Relaxed structures from a DFT study of these cases:
- B on Si's site with added H near the interface of Si4O5N2 on Si(001)
- B on Si's site near the interface of Si4O5N2 on Si(001)

They can include metastable forms and reference structures, such as a clean host or a free molecule. Learned potentials proposed many of the starting structures, and made any amorphous part.

A periodic cell (BH6N22O54Si153, net moment 1 μB), relaxed in r2SCAN:
236
Lattice="11.5491 0 0 0 11.5491 0 -0.5436 -0.5228 28.8671" pbc="T T T"
O 10.919 7.29 0.15
O 3.308 11.323 0.322
O 0.402 11.35 0.3
Si 10.307 11.416 0.499
Si 9.306 3.84 0.562
O 5.156 6.025 0.592
Si 4.951 11.25 0.625
Si 2.201 3.56 0.655
Si 4.577 7.536 0.652
Si 5.2 3.284 0.824
Si 9.477 7.444 0.995
Si 2.276 7.59 1.014
Si 1.851 11.352 1.121
Si 9.565 1.788 1.809
O 5.555 8.072 1.841
Si 5.475 5.235 2.036
Si 1.796 5.527 2.021
Si 9.556 9.576 1.958
Si 5.487 1.457 2.134
Si 1.842 1.828 2.233
Si 9.384 5.514 2.222
Si 5.536 9.664 2.289
Si 1.821 9.424 2.381
Si 7.585 1.721 3.263
Si 11.355 1.859 3.412
Si 7.395 5.603 3.413
Si 11.405 5.558 3.427
Si 7.62 9.652 3.39
Si 3.652 5.56 3.505
Si 11.34 9.456 3.516
Si 3.7 1.724 3.633
Si 3.691 9.568 3.744
Si 7.496 3.65 4.735
Si 7.498 7.608 4.704
Si 7.582 -0.066 4.821
Si 11.354 7.498 4.812
Si 11.36 11.45 4.788
Si 3.698 3.687 4.917
Si 11.376 3.703 4.861
Si 3.697 7.512 4.875
Si 3.642 11.45 5.059
Si 9.406 7.532 6.137
Si 9.473 -0.103 6.2
Si 1.743 3.685 6.239
Si 5.643 3.675 6.218
Si 9.412 3.702 6.166
Si 1.733 7.535 6.188
Si 5.639 7.555 6.185
Si 5.659 11.43 6.23
Si 1.665 -0.11 6.26
Si 9.414 5.631 7.545
Si 1.704 9.476 7.538
Si 9.44 9.477 7.512
Si 1.718 1.787 7.621
Si 5.626 1.775 7.604
Si 9.446 1.799 7.581
Si 1.74 5.63 7.581
Si 5.645 5.628 7.557
Si 5.614 9.48 7.554
Si 3.677 1.761 8.929
Si 3.693 5.637 8.92
Si 11.349 5.637 8.931
Si 3.644 9.496 8.872
Si 7.534 9.484 8.913
Si 11.352 9.486 8.907
Si 7.532 1.775 8.966
Si 11.356 1.787 8.967
Si 7.529 5.634 8.956
Si -0.185 -0.159 10.313
Si 3.653 -0.166 10.283
Si 7.516 -0.164 10.316
Si -0.184 3.706 10.305
Si 3.681 3.686 10.272
Si 7.518 3.704 10.307
Si -0.18 7.59 10.28
Si 3.653 7.599 10.26
Si 7.525 7.581 10.294
Si 1.764 3.666 11.643
Si 9.458 7.608 11.642
Si 5.572 7.662 11.621
Si 1.756 -0.171 11.684
Si 5.559 -0.165 11.659
Si 9.442 -0.158 11.68
Si 5.585 3.712 11.657
Si 9.441 3.675 11.65
Si 1.741 7.564 11.663
Si 9.497 5.642 12.902
Si 5.506 5.721 12.898
Si 5.564 1.756 13.004
Si 9.423 1.76 13.045
Si 1.749 5.591 12.974
Si 1.737 1.755 13.055
Si 1.793 9.47 13.085
Si 5.602 9.525 13.119
Si 9.434 9.496 13.082
Si 7.505 5.803 14.065
Si -0.178 5.478 14.316
Si -0.208 1.681 14.417
Si 7.468 1.735 14.384
Si 3.678 1.799 14.415
Si 3.644 5.712 14.367
Si -0.165 9.399 14.4
Si 3.699 9.448 14.537
Si 7.542 9.626 14.523
Si 7.303 3.873 15.285
Si -0.021 7.393 15.628
Si 7.506 7.564 15.629
Si 3.637 3.786 15.729
Si -0.197 -0.252 15.804
Si 3.734 -0.1 15.81
Si 11.233 3.574 15.81
Si 3.576 7.501 15.965
Si 7.616 -0.007 16.058
Si 9.038 3.867 16.745
Si 5.611 4.469 16.816
Si 9.51 7.108 16.778
B 1.655 7.555 16.835
Si 1.74 0.167 17.011
H 1.704 1.67 17
Si 1.688 4.103 17.008
Si 5.707 6.834 16.974
Si 5.577 -0.029 17.308
N 9.268 5.44 17.39
Si 9.676 -0.051 17.482
O 8.294 2.77 17.789
O 1.375 7.991 18.081
O 5.369 10.119 18.204
N 5.643 1.351 18.437
O 6.033 3.965 18.358
N 9.789 7.621 18.435
O 10.237 1.106 18.54
O 1.997 3.619 18.542
O 6.248 6.979 18.527
O 9.475 10.22 18.467
Si 6.892 2.608 18.616
Si 9.676 5.987 18.935
Si 1.841 -0.053 19.35
O 11.089 5.37 19.437
Si 9.388 8.923 19.433
O 3.409 8.666 19.517
Si 4.428 9.937 19.538
N 3.556 -0.109 19.614
Si 1.798 8.398 19.601
Si 4.538 1.312 19.804
Si 7.12 7.055 19.893
Si 10.859 1.307 20.044
N 1.038 1.466 19.967
Si 1.922 3.006 20.047
N 7.796 8.654 20.017
N 1.171 9.989 20.024
O 7.398 2.32 20.118
N 8.463 5.908 20.115
O 1.323 7.088 20.514
N 3.481 2.508 20.595
O 7.556 -0.308 20.802
Si 0.428 5.685 20.76
O 10.371 9.016 20.776
O 5.404 9.69 20.803
O 10.596 -0.019 20.923
O 10.145 2.493 20.897
O 1.328 4.295 20.944
H 6.137 6.832 20.953
Si 7.01 9.737 21.066
Si 7.05 1.178 21.239
Si -0.099 10.184 21.178
N 5.37 1.143 21.354
Si 9.014 5.645 21.718
N 10.758 5.878 22.001
H 2.913 0.497 22.103
Si 3.885 1.593 22.09
O 8.632 4.157 22.224
Si 9.254 2.671 22.265
O 8 1.647 22.46
O 8.107 6.7 22.55
O 7.31 9.272 22.602
O 0.569 10.363 22.656
Si 7.233 7.816 23.315
O 5.646 7.424 23.366
O 10.179 2.453 23.562
O 3.952 2.042 23.656
H 1.268 4.74 23.718
Si 10.967 6.169 23.696
O 10.804 7.755 24.047
Si 1.019 10.885 24.154
H 7.076 4.383 24.324
N 0.866 5.468 24.294
O 3.233 8.09 24.333
O 2.524 -0.073 24.377
O 9.655 5.542 24.442
O 0.058 0.55 24.604
Si 4.713 7.511 24.687
Si 3.588 1.035 24.926
Si 10.497 1.667 24.935
N 7.841 7.75 24.916
N 0.884 9.482 25.119
N 7.115 4.951 25.159
Si 8.391 6.085 25.308
Si 10.909 8.754 25.329
O 4.924 0.268 25.425
O 4.605 6.025 25.369
O 9.794 9.916 25.425
Si 2.202 8.5 25.541
O 9.218 0.923 25.597
N 5.383 8.618 25.821
O 11.022 2.777 25.973
Si 1.353 5.546 25.953
Si 7.065 8.831 26.033
N 7.279 10.554 26.024
O 3.035 1.945 26.143
Si 5.739 5.142 26.161
O 1.817 7.073 26.211
Si 8.908 11.017 26.239
O 2.48 4.465 26.38
Si 5.94 -0.081 26.658
O 10.885 7.906 26.7
O 2.963 9.378 26.653
N 5.102 3.671 26.789
N 8.874 6.15 26.934
Si 3.407 3.288 27.012
N 0.009 5.251 26.997
Si 4.458 9.101 27.173
O 6.498 1.298 27.305
Si -0.387 3.612 27.343
O 6.298 6.032 27.411
Si 10.463 6.506 27.413
O 7.463 8.378 27.549
O 9.235 11.012 27.831
Si 6.083 2.754 27.927
Si 7.632 6.791 27.941
N 5.105 10.538 27.883
O 0.728 2.832 28.202
O 4.381 7.887 28.22
O 9.892 3.591 28.309
O 7.435 3.451 28.476
H 1.212 7.313 28.526
N 3.195 2.994 28.729

A periodic cell (BH6N22O54Si153, charge +2, net moment 1 μB), relaxed in r2SCAN:
236
Lattice="11.5491 0 0 0 11.5491 0 -0.5436 -0.5228 28.8671" pbc="T T T"
O 10.913 7.291 0.153
O 0.394 11.35 0.323
O 3.304 11.329 0.35
Si 10.296 11.42 0.495
Si 2.194 3.556 0.648
Si 9.297 3.843 0.555
O 5.154 6.024 0.6
Si 4.95 11.262 0.619
Si 4.578 7.536 0.651
Si 5.193 3.28 0.813
Si 9.468 7.443 0.988
Si 2.274 7.587 1.008
Si 1.843 11.353 1.13
Si 9.556 1.792 1.814
O 5.555 8.079 1.841
Si 5.474 5.233 2.039
Si 1.791 5.526 2.029
Si 9.543 9.574 1.958
Si 5.489 1.465 2.147
Si 9.381 5.515 2.222
Si 1.832 1.835 2.252
Si 5.535 9.663 2.302
Si 1.813 9.411 2.391
Si 7.587 1.72 3.27
Si 11.343 1.859 3.416
Si 7.395 5.598 3.414
Si 11.399 5.554 3.424
Si 7.617 9.653 3.398
Si 3.646 5.548 3.504
Si 11.326 9.463 3.513
Si 3.697 1.72 3.635
Si 3.68 9.565 3.748
Si 7.494 3.651 4.74
Si 7.496 7.606 4.703
Si 7.582 -0.067 4.828
Si 11.353 7.496 4.81
Si 11.354 11.448 4.797
Si 3.693 3.684 4.927
Si 11.37 3.706 4.868
Si 3.697 7.502 4.877
Si 3.643 11.442 5.068
Si 9.402 7.531 6.132
Si 9.467 -0.104 6.209
Si 1.738 3.682 6.241
Si 5.643 3.672 6.219
Si 9.408 3.701 6.17
Si 1.73 7.534 6.183
Si 5.639 7.552 6.182
Si 5.662 11.428 6.236
Si 1.66 -0.111 6.262
Si 9.412 5.633 7.543
Si 1.707 9.471 7.537
Si 9.439 9.47 7.511
Si 1.717 1.785 7.623
Si 5.625 1.774 7.606
Si 9.443 1.8 7.584
Si 1.738 5.629 7.579
Si 5.64 5.627 7.555
Si 5.616 9.473 7.554
Si 3.676 1.76 8.925
Si 3.691 5.638 8.916
Si 11.346 5.639 8.925
Si 3.646 9.489 8.87
Si 7.534 9.47 8.914
Si 11.349 9.48 8.902
Si 7.529 1.776 8.968
Si 11.352 1.786 8.965
Si 7.526 5.636 8.954
Si -0.186 -0.162 10.302
Si 3.657 -0.169 10.272
Si 7.516 -0.171 10.303
Si -0.186 3.707 10.296
Si 3.68 3.687 10.264
Si 7.515 3.709 10.306
Si -0.183 7.587 10.278
Si 3.652 7.595 10.259
Si 7.519 7.57 10.305
Si 5.564 -0.179 11.645
Si 1.761 3.668 11.629
Si 9.442 3.68 11.646
Si 5.56 7.649 11.635
Si 9.46 7.6 11.649
Si 1.756 -0.175 11.665
Si 9.439 -0.167 11.666
Si 5.579 3.715 11.655
Si 1.739 7.563 11.659
Si 9.498 5.636 12.917
Si 5.489 5.709 12.921
Si 5.587 1.745 12.976
Si 1.739 1.753 13.028
Si 9.41 1.753 13.021
Si 1.744 5.587 12.966
Si 1.793 9.474 13.071
Si 5.603 9.524 13.118
Si 9.425 9.498 13.078
Si 7.498 5.807 14.071
Si -0.161 5.49 14.331
Si -0.213 1.682 14.377
Si 7.471 1.735 14.383
Si 3.694 1.786 14.364
Si 3.606 5.708 14.393
Si -0.164 9.413 14.381
Si 3.69 9.453 14.527
Si 7.537 9.628 14.527
Si 7.299 3.874 15.283
Si -0.041 7.421 15.628
Si 7.496 7.566 15.63
Si 3.677 3.738 15.713
Si -0.218 -0.234 15.793
Si 3.751 -0.084 15.799
Si 11.189 3.556 15.785
Si 3.576 7.522 15.973
Si 7.614 -0.002 16.057
Si 9.016 3.871 16.762
Si 5.621 4.468 16.832
Si 9.494 7.117 16.786
B 1.643 7.655 16.822
Si 1.741 0.091 16.998
H 1.707 1.72 16.959
Si 1.708 3.389 16.951
Si 5.703 6.841 16.986
Si 5.583 -0.017 17.32
N 9.269 5.443 17.389
Si 9.663 -0.042 17.49
O 8.289 2.769 17.798
O 1.36 8.049 18.068
O 5.362 10.127 18.198
N 5.638 1.362 18.441
O 6.037 3.972 18.37
N 9.78 7.628 18.435
O 10.241 1.117 18.532
O 1.967 3.631 18.532
O 6.245 6.981 18.53
O 9.466 10.225 18.462
Si 6.89 2.611 18.633
Si 9.671 5.993 18.941
Si 1.842 -0.032 19.38
O 11.09 5.382 19.427
Si 9.377 8.93 19.437
O 3.401 8.681 19.504
Si 4.427 9.945 19.539
N 3.553 -0.097 19.603
Si 1.792 8.422 19.607
Si 4.54 1.323 19.815
N 1.034 1.482 19.948
Si 7.114 7.058 19.905
Si 10.847 1.321 20.046
N 7.787 8.66 20.019
N 1.165 10.014 20.021
O 7.396 2.321 20.129
Si 1.921 3.022 20.063
N 8.457 5.911 20.115
O 1.312 7.107 20.494
N 3.479 2.52 20.594
O 7.549 -0.303 20.804
Si 0.419 5.702 20.758
O 10.371 9.027 20.768
O 5.398 9.7 20.802
O 10.592 -0.005 20.921
O 10.142 2.508 20.894
O 1.333 4.315 20.931
H 6.124 6.834 20.957
Si 7.005 9.743 21.075
Si -0.11 10.197 21.186
Si 7.049 1.18 21.254
N 5.365 1.151 21.359
Si 9.008 5.652 21.724
N 10.755 5.886 21.998
H 2.9 0.517 22.097
Si 3.882 1.605 22.102
O 8.626 4.164 22.224
Si 9.252 2.681 22.272
O 8.003 1.651 22.468
O 8.101 6.713 22.542
O 7.303 9.28 22.607
O 0.568 10.369 22.654
Si 7.226 7.822 23.32
O 5.64 7.429 23.367
O 10.186 2.46 23.559
O 3.95 2.046 23.665
H 1.237 4.713 23.737
Si 10.964 6.174 23.699
O 10.804 7.758 24.049
Si 1.016 10.888 24.159
H 7.064 4.387 24.323
N 0.861 5.469 24.295
O 3.227 8.099 24.336
O 2.523 -0.072 24.372
O 9.646 5.546 24.434
O 0.056 0.554 24.601
Si 4.706 7.516 24.687
Si 3.583 1.033 24.931
Si 10.496 1.671 24.933
N 7.837 7.752 24.919
N 0.879 9.487 25.122
N 7.107 4.954 25.159
Si 8.385 6.086 25.306
Si 10.904 8.758 25.332
O 4.919 0.269 25.43
O 4.596 6.031 25.371
O 9.79 9.921 25.424
Si 2.196 8.504 25.543
O 9.215 0.93 25.594
N 5.379 8.623 25.823
O 11.022 2.781 25.971
Si 1.347 5.551 25.954
Si 7.062 8.833 26.035
N 7.277 10.556 26.029
O 3.027 1.941 26.149
Si 5.731 5.148 26.157
O 1.809 7.077 26.213
Si 8.905 11.023 26.234
O 2.471 4.466 26.386
Si 5.94 -0.078 26.657
O 10.878 7.911 26.705
O 2.955 9.38 26.662
N 5.094 3.674 26.789
N 8.868 6.149 26.934
Si 3.4 3.289 27.005
N 0.005 5.254 27.003
Si 4.452 9.104 27.171
O 6.498 1.3 27.308
Si -0.395 3.616 27.339
O 6.288 6.032 27.414
Si 10.457 6.51 27.412
O 7.457 8.38 27.553
O 9.237 11.021 27.83
Si 6.079 2.757 27.917
Si 7.624 6.791 27.935
N 5.098 10.543 27.887
O 0.714 2.83 28.207
O 4.379 7.897 28.229
O 9.883 3.587 28.307
O 7.421 3.458 28.485
H 1.203 7.317 28.525
N 3.187 2.99 28.731

A periodic cell (BH6N22O54Si153, charge +2, net moment 1 μB), relaxed in r2SCAN:
236
Lattice="11.5491 0 0 0 11.5491 0 -0.5436 -0.5228 28.8671" pbc="T T T"
O 10.915 7.3 0.161
O 3.312 11.332 0.324
O 0.407 11.36 0.3
Si 10.313 11.421 0.501
Si 9.302 3.845 0.574
O 5.152 6.029 0.593
Si 4.953 11.256 0.626
Si 2.199 3.56 0.664
Si 4.579 7.542 0.655
Si 5.199 3.283 0.834
Si 9.474 7.456 1.006
Si 2.278 7.6 1.017
Si 1.855 11.36 1.122
Si 9.569 1.793 1.814
O 5.563 8.079 1.84
Si 5.477 5.241 2.036
Si 1.798 5.536 2.02
Si 9.561 9.588 1.963
Si 5.494 1.458 2.143
Si 1.844 1.831 2.243
Si 9.386 5.523 2.228
Si 5.543 9.67 2.286
Si 1.826 9.434 2.384
Si 7.592 1.729 3.267
Si 11.358 1.867 3.418
Si 7.396 5.614 3.414
Si 11.41 5.57 3.426
Si 7.625 9.665 3.391
Si 3.654 5.571 3.502
Si 11.345 9.469 3.52
Si 3.707 1.732 3.637
Si 3.699 9.58 3.741
Si 7.504 3.662 4.734
Si 7.506 7.621 4.699
Si 7.591 -0.055 4.824
Si 11.366 -0.088 4.796
Si 11.363 7.51 4.811
Si 3.707 3.7 4.913
Si 11.385 3.717 4.86
Si 3.706 7.524 4.867
Si 3.652 -0.091 5.06
Si 9.413 7.547 6.132
Si 5.669 -0.108 6.231
Si 9.478 -0.088 6.209
Si 1.754 3.7 6.234
Si 5.651 3.691 6.213
Si 9.421 3.72 6.164
Si 1.745 7.549 6.18
Si 5.648 7.569 6.177
Si 1.677 -0.098 6.26
Si 5.656 5.645 7.549
Si 9.424 5.651 7.541
Si 1.719 9.486 7.533
Si 5.627 9.488 7.55
Si 9.45 9.486 7.513
Si 1.736 1.804 7.614
Si 5.635 1.792 7.596
Si 9.457 1.823 7.583
Si 1.756 5.648 7.573
Si 3.693 1.784 8.925
Si 3.707 5.657 8.913
Si 11.365 5.66 8.917
Si 3.66 9.508 8.868
Si 7.543 9.49 8.913
Si 11.368 9.499 8.899
Si 7.535 1.804 8.96
Si 11.378 1.808 8.959
Si 7.538 5.656 8.95
Si -0.159 -0.143 10.296
Si 3.678 -0.148 10.269
Si 7.535 -0.143 10.289
Si -0.163 3.733 10.286
Si 3.699 3.712 10.268
Si 7.513 3.736 10.307
Si -0.162 7.607 10.275
Si 3.673 7.614 10.26
Si 7.533 7.588 10.307
Si 5.59 -0.138 11.635
Si 9.462 -0.144 11.644
Si 1.781 3.704 11.63
Si 9.457 3.688 11.614
Si 9.482 7.618 11.639
Si 5.577 7.672 11.643
Si 1.785 -0.154 11.668
Si 5.584 3.764 11.679
Si 1.76 7.586 11.66
Si 9.502 5.637 12.878
Si 1.751 1.785 13.019
Si 5.603 1.781 12.977
Si 9.437 1.773 12.998
Si 1.758 5.621 12.984
Si 5.482 5.761 12.978
Si 1.834 9.491 13.078
Si 9.461 9.523 13.054
Si 5.658 9.564 13.1
Si 7.531 5.816 14.07
Si 3.7 1.864 14.35
Si -0.17 5.474 14.305
Si -0.198 1.694 14.367
Si 7.509 1.759 14.356
Si -0.13 9.432 14.371
Si 3.576 5.781 14.479
Si 3.763 9.54 14.512
Si 7.591 9.651 14.515
Si 7.341 3.88 15.282
Si -0.113 7.419 15.533
Si 7.626 7.587 15.612
Si -0.212 -0.227 15.785
Si 3.764 -0.004 15.771
Si 11.208 3.558 15.785
Si 3.685 3.787 15.751
Si 7.662 0.03 16.023
Si 3.861 7.671 16.019
Si 9.048 3.872 16.768
Si 5.67 4.464 16.832
Si 9.565 7.106 16.813
Si 5.891 6.82 16.946
Si 1.747 0.101 16.972
H 1.708 1.729 16.996
Si 1.714 3.413 16.97
Si 5.623 0.056 17.232
N 9.311 5.441 17.41
Si 9.677 -0.055 17.488
B 2.799 8.099 17.722
O 8.32 2.776 17.815
O 1.508 7.891 18.067
O 5.424 10.15 18.065
N 5.656 1.367 18.429
O 6.069 3.977 18.383
O 10.255 1.103 18.536
O 6.289 6.966 18.532
N 9.865 7.611 18.472
O 9.49 10.209 18.471
Si 6.918 2.612 18.639
O 1.955 3.631 18.562
Si 9.714 5.969 18.963
O 3.345 8.676 19.033
Si 1.852 -0.044 19.348
Si 9.4 8.914 19.446
Si 4.479 9.96 19.361
N 3.574 -0.136 19.547
O 11.125 5.342 19.461
Si 1.616 8.379 19.66
Si 4.56 1.302 19.799
Si 7.153 7.007 19.908
Si 10.855 1.309 20.045
N 1.048 1.447 19.954
N 7.814 8.615 20.013
O 7.412 2.279 20.13
Si 1.934 2.991 20.074
N 8.49 5.871 20.125
N 1.19 9.984 20.061
N 3.49 2.475 20.585
O 1.298 7.08 20.574
O 5.346 9.548 20.645
O 7.486 -0.37 20.761
Si 0.406 5.623 20.821
O 10.399 9.014 20.785
O 10.587 -0.021 20.912
O 10.163 2.494 20.903
H 6.144 6.784 20.942
O 1.351 4.267 20.977
Si 6.958 9.672 21.029
Si 7.055 1.128 21.241
Si -0.115 10.2 21.233
N 5.37 1.101 21.344
Si 8.999 5.61 21.752
N 10.745 5.839 22.032
H 2.919 0.46 22.078
Si 3.892 1.557 22.097
O 8.604 4.116 22.226
Si 9.256 2.642 22.279
O 8.034 1.571 22.443
O 8.081 6.691 22.528
O 7.2 9.23 22.568
O 0.579 10.389 22.673
Si 7.188 7.781 23.322
O 5.612 7.368 23.372
O 3.954 2.022 23.645
O 10.186 2.44 23.567
Si 10.959 6.154 23.735
H 1.129 4.602 23.823
O 10.815 7.743 24.056
Si 1.025 10.896 24.197
N 0.858 5.447 24.312
O 3.22 8.084 24.334
O 2.532 -0.072 24.378
H 7.062 4.363 24.354
O 9.62 5.535 24.43
O 0.066 0.562 24.625
Si 4.692 7.493 24.706
Si 3.594 1.034 24.942
N 7.827 7.747 24.905
Si 10.495 1.671 24.96
N 0.878 9.481 25.126
N 7.094 4.956 25.171
Si 8.373 6.082 25.324
Si 10.904 8.753 25.341
O 4.934 0.275 25.425
O 4.58 6.018 25.402
O 9.79 9.916 25.413
Si 2.198 8.499 25.549
O 9.216 0.921 25.602
N 5.375 8.617 25.814
O 11.014 2.796 25.979
Si 1.349 5.543 25.977
Si 7.056 8.832 26.03
N 7.278 10.553 26.018
O 3.03 1.951 26.141
Si 5.725 5.14 26.185
O 1.803 7.073 26.208
Si 8.905 11.012 26.244
O 2.473 4.46 26.398
Si 5.946 -0.078 26.666
O 10.879 7.908 26.709
O 2.96 9.382 26.653
N 5.098 3.664 26.802
N 8.87 6.156 26.94
Si 3.404 3.286 27.029
N 0.005 5.254 27.017
Si 4.456 9.105 27.174
O 6.506 1.299 27.31
Si -0.391 3.616 27.362
O 6.295 6.036 27.423
Si 10.459 6.51 27.429
O 7.46 8.381 27.542
O 9.239 11.003 27.832
Si 6.085 2.751 27.94
N 5.105 10.541 27.881
Si 7.628 6.798 27.952
O 0.725 2.827 28.21
O 4.38 7.891 28.218
O 9.885 3.594 28.319
O 7.432 3.456 28.488
H 1.211 7.327 28.531
N 3.192 2.986 28.74

A periodic cell (BH6N22O54Si153, charge +3), relaxed in r2SCAN:
236
Lattice="11.5491 0 0 0 11.5491 0 -0.5436 -0.5228 28.8671" pbc="T T T"
O 10.914 7.291 0.153
O 0.394 11.35 0.336
O 3.306 11.332 0.366
Si 9.295 3.846 0.547
Si 10.294 11.423 0.489
Si 2.193 3.554 0.642
O 5.158 6.022 0.606
Si 4.585 7.537 0.649
Si 4.955 11.268 0.613
Si 5.191 3.276 0.802
Si 9.468 7.443 0.98
Si 2.279 7.585 1.003
Si 1.843 11.354 1.135
Si 9.553 1.795 1.819
O 5.563 8.084 1.838
Si 5.476 5.23 2.041
Si 1.793 5.527 2.037
Si 9.538 9.572 1.961
Si 5.493 1.47 2.155
Si 9.383 5.517 2.223
Si 1.829 1.84 2.262
Si 5.535 9.663 2.309
Si 1.811 9.402 2.395
Si 7.588 1.72 3.275
Si 11.34 1.861 3.418
Si 7.398 5.594 3.414
Si 11.399 5.551 3.423
Si 7.618 9.655 3.404
Si 3.647 5.541 3.505
Si 11.321 9.467 3.511
Si 3.698 1.718 3.636
Si 3.675 9.561 3.749
Si 7.494 3.652 4.746
Si 7.497 7.604 4.705
Si 7.582 -0.067 4.836
Si 11.355 7.496 4.811
Si 11.353 11.446 4.804
Si 3.692 3.682 4.935
Si 11.367 3.708 4.875
Si 3.699 7.496 4.881
Si 3.644 11.436 5.074
Si 9.402 7.532 6.131
Si 9.464 -0.102 6.214
Si 1.737 3.681 6.244
Si 5.642 3.669 6.223
Si 9.407 3.701 6.174
Si 1.73 7.534 6.183
Si 5.641 7.551 6.183
Si 5.662 11.428 6.24
Si 1.658 -0.11 6.265
Si 9.413 5.634 7.543
Si 1.71 9.469 7.54
Si 9.44 9.47 7.512
Si 1.716 1.785 7.627
Si 5.622 1.774 7.61
Si 9.441 1.801 7.589
Si 1.737 5.629 7.58
Si 5.636 5.625 7.557
Si 5.616 9.472 7.556
Si 3.675 1.76 8.929
Si 3.69 5.638 8.917
Si 11.345 5.641 8.925
Si 3.648 9.488 8.873
Si 7.534 9.47 8.914
Si 11.348 9.481 8.901
Si 7.527 1.775 8.97
Si 11.35 1.786 8.966
Si 7.526 5.638 8.952
Si -0.185 -0.163 10.3
Si 3.656 -0.168 10.274
Si 7.515 -0.171 10.303
Si -0.187 3.708 10.294
Si 3.676 3.688 10.264
Si 7.512 3.711 10.304
Si -0.181 7.587 10.277
Si 3.652 7.593 10.26
Si 7.518 7.57 10.303
Si 5.563 -0.179 11.647
Si 1.759 3.669 11.63
Si 9.44 3.68 11.644
Si 5.561 7.649 11.636
Si 9.46 7.602 11.646
Si 1.753 -0.175 11.665
Si 9.439 -0.167 11.663
Si 5.578 3.716 11.654
Si 1.738 7.565 11.66
Si 9.497 5.637 12.912
Si 5.484 5.709 12.92
Si 5.585 1.748 12.974
Si 1.738 1.753 13.025
Si 9.41 1.753 13.017
Si 1.742 5.589 12.963
Si 1.793 9.474 13.071
Si 5.603 9.524 13.117
Si 9.424 9.498 13.074
Si 7.498 5.806 14.071
Si -0.162 5.49 14.331
Si -0.214 1.681 14.376
Si 7.472 1.734 14.382
Si 3.692 1.786 14.364
Si 3.602 5.709 14.395
Si -0.166 9.413 14.382
Si 3.69 9.455 14.528
Si 7.538 9.629 14.527
Si 7.297 3.873 15.28
Si -0.041 7.421 15.625
Si 7.495 7.567 15.626
Si 3.677 3.738 15.711
Si -0.217 -0.233 15.792
Si 3.751 -0.083 15.799
Si 11.19 3.556 15.781
Si 3.578 7.524 15.972
Si 7.614 -0.002 16.056
Si 9.015 3.869 16.763
Si 5.622 4.469 16.832
Si 9.494 7.114 16.788
B 1.642 7.657 16.825
Si 1.741 0.09 17.001
H 1.703 1.718 16.955
Si 1.708 3.387 16.953
Si 5.705 6.842 16.988
Si 5.582 -0.016 17.323
N 9.271 5.441 17.387
Si 9.666 -0.041 17.493
O 8.288 2.767 17.793
O 1.358 8.048 18.068
O 5.362 10.127 18.194
N 5.638 1.362 18.439
O 6.04 3.972 18.365
N 9.778 7.627 18.432
O 10.244 1.119 18.53
O 1.968 3.628 18.53
O 6.25 6.98 18.527
O 9.47 10.223 18.458
Si 6.891 2.61 18.635
Si 9.671 5.992 18.942
Si 1.844 -0.033 19.386
O 11.091 5.383 19.425
Si 9.378 8.93 19.437
O 3.402 8.68 19.497
Si 4.429 9.944 19.538
N 3.556 -0.097 19.6
Si 1.794 8.421 19.61
Si 4.541 1.323 19.817
N 1.035 1.481 19.947
Si 7.115 7.059 19.906
Si 10.848 1.321 20.047
N 7.789 8.661 20.017
N 1.167 10.013 20.021
O 7.398 2.322 20.128
Si 1.923 3.021 20.065
N 8.457 5.911 20.115
O 1.314 7.106 20.492
N 3.481 2.519 20.593
O 7.55 -0.303 20.8
Si 0.419 5.701 20.757
O 10.373 9.024 20.765
O 5.4 9.699 20.799
O 10.592 -0.007 20.917
O 10.142 2.507 20.892
O 1.333 4.315 20.928
H 6.121 6.836 20.954
Si 7.006 9.744 21.073
Si -0.109 10.195 21.186
Si 7.051 1.18 21.255
N 5.367 1.151 21.359
Si 9.009 5.651 21.724
N 10.755 5.886 21.997
H 2.901 0.517 22.097
Si 3.884 1.605 22.102
O 8.626 4.163 22.223
Si 9.254 2.681 22.271
O 8.006 1.649 22.467
O 8.101 6.712 22.542
O 7.305 9.28 22.606
O 0.568 10.365 22.653
Si 7.227 7.822 23.318
O 5.64 7.431 23.366
O 10.19 2.462 23.557
O 3.95 2.046 23.666
H 1.252 4.729 23.731
Si 10.965 6.174 23.697
O 10.801 7.758 24.049
Si 1.016 10.886 24.157
H 7.064 4.386 24.323
N 0.862 5.472 24.296
O 3.226 8.101 24.339
O 2.523 -0.075 24.372
O 9.649 5.545 24.435
O 0.055 0.551 24.6
Si 4.705 7.518 24.684
Si 3.581 1.031 24.928
Si 10.498 1.671 24.928
N 7.837 7.752 24.918
N 0.878 9.486 25.124
N 7.107 4.953 25.159
Si 8.386 6.085 25.302
Si 10.904 8.758 25.33
O 4.918 0.269 25.432
O 4.594 6.033 25.371
O 9.789 9.92 25.424
Si 2.195 8.505 25.546
O 9.216 0.933 25.595
N 5.38 8.624 25.823
O 11.028 2.778 25.969
Si 1.346 5.554 25.952
Si 7.063 8.834 26.033
N 7.279 10.556 26.03
O 3.026 1.938 26.15
Si 5.73 5.151 26.153
O 1.81 7.078 26.22
Si 8.907 11.026 26.228
O 2.468 4.467 26.39
Si 5.943 -0.077 26.652
O 10.877 7.913 26.706
O 2.953 9.381 26.668
N 5.092 3.675 26.787
N 8.867 6.148 26.933
Si 3.399 3.288 26.996
N 0.004 5.255 27.003
Si 4.453 9.105 27.167
O 6.503 1.3 27.308
Si -0.398 3.616 27.332
O 6.285 6.03 27.417
Si 10.455 6.511 27.409
O 7.455 8.381 27.554
O 9.24 11.025 27.829
Si 6.078 2.756 27.906
Si 7.621 6.792 27.929
N 5.098 10.546 27.888
O 0.703 2.83 28.214
O 4.382 7.902 28.232
O 9.876 3.584 28.299
O 7.411 3.461 28.494
H 1.203 7.313 28.523
N 3.184 2.987 28.73
